Simulation summary

According to r2SCAN shifted to the HSE06 gap, FrBe$_{2}$F$_{5}$ (C2) has a direct-transition absorption onset at α = 1 × 10⁴ cm⁻¹ of 9.03 eV, a computed onset energy in excess of the band gap E$_{g}$ of 0.21 eV, a direct-transition absorption onset at α = 10 × 10⁴ cm⁻¹ of 10.11 eV, a direct absorption coefficient at 589 nm of 0.00 per μm and an ideal solar cell efficiency for a 0.5 μm thick absorber with direct absorption only of 0.0 %.
According to r2SCAN shifted to the HSE06 gap, LiMgScF6 (P42nm) has a direct-transition absorption onset at α = 1 × 10⁴ cm⁻¹ of 9.48 eV, a computed onset energy in excess of the band gap E$_{g}$ of 0.30 eV, a direct-transition absorption onset at α = 10 × 10⁴ cm⁻¹ of 9.64 eV, a direct absorption coefficient at 589 nm of 0.00 per μm and an ideal solar cell efficiency for a 0.5 μm thick absorber with direct absorption only of 0.0 %.
At the r2SCAN+rVV10 shifted to the HSE06 gap level, Cs2RbInCl4 (P2/m) shows a direct-transition absorption onset at α = 1 × 10⁴ cm⁻¹ of 4.34 eV, a computed onset energy in excess of the band gap E$_{g}$ of 0.25 eV, a direct-transition absorption onset at α = 10 × 10⁴ cm⁻¹ of 4.79 eV, a direct absorption coefficient at 589 nm of 0.00 per μm and an ideal solar cell efficiency for a 0.5 μm thick absorber with direct absorption only of 0.0 %.
According to r2SCAN+rVV10 shifted to the HSE06 gap, C14H12O10Pb2S2 (P21/c) has a direct-transition absorption onset at α = 1 × 10⁴ cm⁻¹ of 3.92 eV, a computed onset energy in excess of the band gap E$_{g}$ of 0.08 eV, a direct-transition absorption onset at α = 10 × 10⁴ cm⁻¹ of 3.97 eV, a direct absorption coefficient at 589 nm of 0.00 per μm and an ideal solar cell efficiency for a 0.5 μm thick absorber with direct absorption only of 0.1 %.
According to r2SCAN+rVV10 shifted to the HSE06 gap, C$_{5}$H$_{12}$CuN$_{2}$O$_{4}$ (P-1) has a direct-transition absorption onset at α = 1 × 10⁴ cm⁻¹ of 3.97 eV, a computed onset energy in excess of the band gap E$_{g}$ of 0.01 eV, a direct-transition absorption onset at α = 10 × 10⁴ cm⁻¹ of 3.97 eV, a direct absorption coefficient at 589 nm of 0.00 per μm and an ideal solar cell efficiency for a 0.5 μm thick absorber with direct absorption only of 0.0 %.
At the r2SCAN shifted to the HSE06 gap level, Rb$_{2}$BiF$_{7}$ (C2/c) shows a direct-transition absorption onset at α = 1 × 10⁴ cm⁻¹ of 4.53 eV, a computed onset energy in excess of the band gap E$_{g}$ of 0.23 eV, a direct-transition absorption onset at α = 10 × 10⁴ cm⁻¹ of 4.89 eV, a direct absorption coefficient at 589 nm of 0.00 per μm and an ideal solar cell efficiency for a 0.5 μm thick absorber with direct absorption only of 0.0 %.
According to r2SCAN+rVV10 shifted to the HSE06 gap, C$_{14}$H$_{12}$BrNO (P-1) has a direct-transition absorption onset at α = 1 × 10⁴ cm⁻¹ of 2.80 eV, a computed onset energy in excess of the band gap E$_{g}$ of 0.01 eV, a direct-transition absorption onset at α = 10 × 10⁴ cm⁻¹ of 4.11 eV, a direct absorption coefficient at 589 nm of 0.00 per μm and an ideal solar cell efficiency for a 0.5 μm thick absorber with direct absorption only of 5.1 %.
According to r2SCAN+rVV10 shifted to the HSE06 gap, GaBrF (P-1) has a direct-transition absorption onset at α = 1 × 10⁴ cm⁻¹ of 4.51 eV, a computed onset energy in excess of the band gap E$_{g}$ of 0.15 eV, a direct-transition absorption onset at α = 10 × 10⁴ cm⁻¹ of 4.63 eV, a direct absorption coefficient at 589 nm of 0.00 per μm and an ideal solar cell efficiency for a 0.5 μm thick absorber with direct absorption only of 0.0 %.
According to r2SCAN shifted to the HSE06 gap, TbTm$_{3}$(PO$_{4}$)$_{4}$ (Cm) (remark: 4f levels left out) has a direct-transition absorption onset at α = 1 × 10⁴ cm⁻¹ of 8.30 eV, a computed onset energy in excess of the band gap E$_{g}$ of 0.22 eV, a direct-transition absorption onset at α = 10 × 10⁴ cm⁻¹ of 8.49 eV, a direct absorption coefficient at 589 nm of 0.00 per μm and an ideal solar cell efficiency for a 0.5 μm thick absorber with direct absorption only of 0.0 %.
According to r2SCAN shifted to the HSE06 gap, SrYSi4N7 (P63mc) has a direct-transition absorption onset at α = 1 × 10⁴ cm⁻¹ of 4.72 eV, a computed onset energy in excess of the band gap E$_{g}$ of 0.56 eV, a direct-transition absorption onset at α = 10 × 10⁴ cm⁻¹ of 5.31 eV, a direct absorption coefficient at 589 nm of 0.00 per μm and an ideal solar cell efficiency for a 0.5 μm thick absorber with direct absorption only of 0.0 %.
According to r2SCAN+rVV10 shifted to the HSE06 gap, Li$_{2}$ZnI$_{4}$ (Pnma) has a direct-transition absorption onset at α = 1 × 10⁴ cm⁻¹ of 4.42 eV, a computed onset energy in excess of the band gap E$_{g}$ of 0.13 eV, a direct-transition absorption onset at α = 10 × 10⁴ cm⁻¹ of 4.91 eV, a direct absorption coefficient at 589 nm of 0.00 per μm and an ideal solar cell efficiency for a 0.5 μm thick absorber with direct absorption only of 0.0 %.
According to r2SCAN shifted to the HSE06 gap, Cs2Pd(N3)4 (P21/c) has a direct-transition absorption onset at α = 1 × 10⁴ cm⁻¹ of 3.13 eV, a computed onset energy in excess of the band gap E$_{g}$ of 0.13 eV, a direct-transition absorption onset at α = 10 × 10⁴ cm⁻¹ of 3.93 eV, a direct absorption coefficient at 589 nm of 0.00 per μm and an ideal solar cell efficiency for a 0.5 μm thick absorber with direct absorption only of 1.5 %.
According to r2SCAN shifted to the HSE06 gap, Rb$_{2}$SnH$_{4}$ (P2$_{1}$/m) has a direct-transition absorption onset at α = 1 × 10⁴ cm⁻¹ of 2.81 eV, a computed onset energy in excess of the band gap E$_{g}$ of 0.02 eV, a direct-transition absorption onset at α = 10 × 10⁴ cm⁻¹ of 3.14 eV, a direct absorption coefficient at 589 nm of 0.00 per μm and an ideal solar cell efficiency for a 0.5 μm thick absorber with direct absorption only of 6.8 %.
According to r2SCAN shifted to the HSE06 gap, TbBO$_{3}$ (Ama2) (remark: 4f levels left out) has a direct-transition absorption onset at α = 1 × 10⁴ cm⁻¹ of 7.03 eV, a computed onset energy in excess of the band gap E$_{g}$ of 0.79 eV, a direct-transition absorption onset at α = 10 × 10⁴ cm⁻¹ of 7.57 eV, a direct absorption coefficient at 589 nm of 0.00 per μm and an ideal solar cell efficiency for a 0.5 μm thick absorber with direct absorption only of 0.0 %.
At the r2SCAN shifted to the HSE06 gap level, CsRb(N$_{3}$)$_{2}$ (I422) shows a direct-transition absorption onset at α = 1 × 10⁴ cm⁻¹ of 5.73 eV, a computed onset energy in excess of the band gap E$_{g}$ of 0.22 eV, a direct-transition absorption onset at α = 10 × 10⁴ cm⁻¹ of 5.83 eV, a direct absorption coefficient at 589 nm of 0.00 per μm and an ideal solar cell efficiency for a 0.5 μm thick absorber with direct absorption only of 0.0 %.
At the r2SCAN shifted to the HSE06 gap level, BaSr$_{4}$Ti$_{5}$O$_{15}$ (P4/mmm) shows a direct-transition absorption onset at α = 1 × 10⁴ cm⁻¹ of 3.65 eV, a computed onset energy in excess of the band gap E$_{g}$ of 0.36 eV, a direct-transition absorption onset at α = 10 × 10⁴ cm⁻¹ of 4.02 eV, a direct absorption coefficient at 589 nm of 0.00 per μm and an ideal solar cell efficiency for a 0.5 μm thick absorber with direct absorption only of 0.6 %.
According to r2SCAN+U shifted to the HSE06 gap, Na$_{3}$V(CO$_{3}$)(PO$_{4}$) (P2$_{1}$/m) has a direct-transition absorption onset at α = 1 × 10⁴ cm⁻¹ of 4.27 eV, a computed onset energy in excess of the band gap E$_{g}$ of 1.06 eV, a direct-transition absorption onset at α = 10 × 10⁴ cm⁻¹ of 7.78 eV, a direct absorption coefficient at 589 nm of 0.00 per μm and an ideal solar cell efficiency for a 0.5 μm thick absorber with direct absorption only of 0.2 %.
According to r2SCAN+rVV10 shifted to the HSE06 gap, NaNpCl$_{4}$ (Imma) has a direct-transition absorption onset at α = 1 × 10⁴ cm⁻¹ of 4.39 eV, a computed onset energy in excess of the band gap E$_{g}$ of 0.65 eV, a direct-transition absorption onset at α = 10 × 10⁴ cm⁻¹ of 4.60 eV, a direct absorption coefficient at 589 nm of 0.00 per μm and an ideal solar cell efficiency for a 0.5 μm thick absorber with direct absorption only of 0.1 %.
According to r2SCAN shifted to the HSE06 gap with spin–orbit coupling, Pa$_{2}$O$_{5}$H$_{2}$ (Cmmm) has a direct-transition absorption onset at α = 1 × 10⁴ cm⁻¹ of 4.47 eV, a computed onset energy in excess of the band gap E$_{g}$ of 0.65 eV, a direct-transition absorption onset at α = 10 × 10⁴ cm⁻¹ of 5.24 eV, a direct absorption coefficient at 589 nm of 0.00 per μm and an ideal solar cell efficiency for a 0.5 μm thick absorber with direct absorption only of 0.0 %.
At the r2SCAN shifted to the HSE06 gap level, KYTiO$_{4}$ (Pbcm) shows a direct-transition absorption onset at α = 1 × 10⁴ cm⁻¹ of 4.26 eV, a computed onset energy in excess of the band gap E$_{g}$ of 0.23 eV, a direct-transition absorption onset at α = 10 × 10⁴ cm⁻¹ of 5.50 eV, a direct absorption coefficient at 589 nm of 0.00 per μm and an ideal solar cell efficiency for a 0.5 μm thick absorber with direct absorption only of 0.0 %.
According to r2SCAN+U shifted to the HSE06 gap, Cd(VO)$_{2}$(PO$_{4}$)$_{2}$ (P2$_{1}$/c) has a direct-transition absorption onset at α = 1 × 10⁴ cm⁻¹ of 3.71 eV, a computed onset energy in excess of the band gap E$_{g}$ of 0.15 eV, a direct-transition absorption onset at α = 10 × 10⁴ cm⁻¹ of 5.53 eV, a direct absorption coefficient at 589 nm of 0.00 per μm and an ideal solar cell efficiency for a 0.5 μm thick absorber with direct absorption only of 0.6 %.
At the r2SCAN+rVV10 shifted to the HSE06 gap level, LiMgScBr6 (P-31c) shows a direct-transition absorption onset at α = 1 × 10⁴ cm⁻¹ of 4.38 eV, a computed onset energy in excess of the band gap E$_{g}$ of 0.10 eV, a direct-transition absorption onset at α = 10 × 10⁴ cm⁻¹ of 4.52 eV, a direct absorption coefficient at 589 nm of 0.00 per μm and an ideal solar cell efficiency for a 0.5 μm thick absorber with direct absorption only of 0.0 %.
At the r2SCAN shifted to the HSE06 gap level, barite-type BaSeO$_{4}$ shows a direct-transition absorption onset at α = 1 × 10⁴ cm⁻¹ of 6.74 eV, a computed onset energy in excess of the band gap E$_{g}$ of 0.58 eV, a direct-transition absorption onset at α = 10 × 10⁴ cm⁻¹ of 7.09 eV, a direct absorption coefficient at 589 nm of 0.00 per μm and an ideal solar cell efficiency for a 0.5 μm thick absorber with direct absorption only of 0.0 %.
According to r2SCAN+rVV10 shifted to the HSE06 gap, RbLuSe$_{2}$ (P6$_{3}$/mmc) has a direct-transition absorption onset at α = 1 × 10⁴ cm⁻¹ of 3.68 eV, a computed onset energy in excess of the band gap E$_{g}$ of 0.86 eV, a direct-transition absorption onset at α = 10 × 10⁴ cm⁻¹ of 3.75 eV, a direct absorption coefficient at 589 nm of 0.00 per μm and an ideal solar cell efficiency for a 0.5 μm thick absorber with direct absorption only of 0.5 %.